1. KPu2F6 (I4/mmm): r²SCAN+U real part ε1 of the complex permittivity for 633 nm light 2.8, Im(ε) at 633 nm 0.28
2. Y3Mg3IrPdCu (P-6): r2SCAN real part ε1 of the complex permittivity for 633 nm light -6.3, Im(ε) at 633 nm 17
3. Cu2Ni4P6Sr3 (Immm): r2SCAN real part ε1 of the complex permittivity for 633 nm light -1.6, Im(ε) at 633 nm 7.9
4. Ca2In2Ni (C2/m): r2SCAN real part ε1 of the complex permittivity for 633 nm light -8.6, Im(ε) at 633 nm 16
5. AgIn2Mg (R-3m): r2SCAN real part ε1 of the complex permittivity for 633 nm light -25, Im(ε) at 633 nm 20
6. Pt3Cu5 (Cmmm): r2SCAN real part ε1 of the complex permittivity for 633 nm light -8.3, Im(ε) at 633 nm 20
7. Ag2Zn5Ga5 (C2/m): r2SCAN real part ε1 of the complex permittivity for 633 nm light -36, Im(ε) at 633 nm 31
8. AuIr3Sn4Sr2 (P-4m2): r2SCAN real part ε1 of the complex permittivity for 633 nm light -4.3, Im(ε) at 633 nm 12
9. Ga3LaNi2 (Cmcm): r2SCAN real part ε1 of the complex permittivity for 633 nm light 3.3, Im(ε) at 633 nm 20
10. In5Pd6Zr (Immm): r2SCAN real part ε1 of the complex permittivity for 633 nm light -6.0, Im(ε) at 633 nm 17
11. Ag2Ga4Zr3 (C2/m): r2SCAN real part ε1 of the complex permittivity for 633 nm light 2.9, Im(ε) at 633 nm 19
12. Ga10La3Pd (Pmmm): r2SCAN real part ε1 of the complex permittivity for 633 nm light 0.15, Im(ε) at 633 nm 23
13. CaFeO6SnSr (F-43m): r²SCAN+U real part ε1 of the complex permittivity for 633 nm light 1.2, Im(ε) at 633 nm 1.6
14. BTe5Y6 (C2/m): r²SCAN+rVV10 real part ε1 of the complex permittivity for 633 nm light 4.6, Im(ε) at 633 nm 6.5
15. AgBa2Si3 (Fmmm): r2SCAN real part ε1 of the complex permittivity for 633 nm light 10, Im(ε) at 633 nm 11
16. La4PPd12 (I4mm): r2SCAN real part ε1 of the complex permittivity for 633 nm light 8.3, Im(ε) at 633 nm 15
17. Pd3B (P6322): r2SCAN real part ε1 of the complex permittivity for 633 nm light -7.0, Im(ε) at 633 nm 17
18. In2NiPd (Fm-3m): r2SCAN real part ε1 of the complex permittivity for 633 nm light 4.6, Im(ε) at 633 nm 13
19. LiMg5Sc2 (I4/mmm): r2SCAN real part ε1 of the complex permittivity for 633 nm light -6.2, Im(ε) at 633 nm 17
20. kappa-phase BMo4Zr9: r2SCAN real part ε1 of the complex permittivity for 633 nm light 1.5, Im(ε) at 633 nm 30
21. CoMgSi3 (Cmmm): r2SCAN real part ε1 of the complex permittivity for 633 nm light 1.8, Im(ε) at 633 nm 15
22. B2C2Sc (Pbam): r2SCAN real part ε1 of the complex permittivity for 633 nm light 2.3, Im(ε) at 633 nm 6.1
23. Pd3PtCu4 (P4/mmm): r2SCAN real part ε1 of the complex permittivity for 633 nm light -8.4, Im(ε) at 633 nm 16
24. Au2Ca8Sn (C2/m): r2SCAN real part ε1 of the complex permittivity for 633 nm light -6.8, Im(ε) at 633 nm 12